Computed values

## hydroxylated m-HfO₂ (1̄11) surface, terminal OH density 2.3 nm⁻² and bridging OH density 2.3 nm⁻², following replacement of 3.1 OH nm⁻² by Cl, 1.31 nm^2 surface supercell
r2SCAN+rVV10 results
shift of the vacuum level from the unmodified surface (against the potential deep in the slab): 0.58 eV

## initially bare Si(100), with buckled dimers (p(2×2)), after adsorbing 1.7 Br per nm², 1.18 nm² cell
rev-vdW-DF2//r2SCAN+rVV10 results
remark: r2SCAN+rVV10 missed its lab check on level shifts
shift of the vacuum level from the unmodified surface (against the potential deep in the slab): 0.21 eV

## rearranged model of F-containing a-Al₂O₃ with HF adsorbed at an areal density of 0.9 nm⁻², 1.11 nm^2 surface supercell
rev-vdW-DF2//r2SCAN+rVV10 results
remark: a rebuilt layer, which a real surface needn't reach; one patch of a glass that a learned potential made
shift of the vacuum level from the unmodified surface (against the potential deep in the slab): 0.03 eV

## initially clean rutile TiO₂(110) with 1.7 adsorbed HF molecules per nm², 1.15 nm^2 surface supercell
r2SCAN+rVV10 results
remark: a rebuilt layer, which a real surface needn't reach; sensitive to the slab's thickness
shift of the vacuum level from the unmodified surface (against the potential deep in the slab): 0.02 eV